## Cu₄Tl₃InTe₈ (space group C2, No. 5)
SOGGA results
remark: doubtful: it includes the strain energy of another functional's geometry
enthalpy of mixing ΔH_mix from the I-42d end members CuInTe₂ and CuTlTe₂: 0.588 meV/atom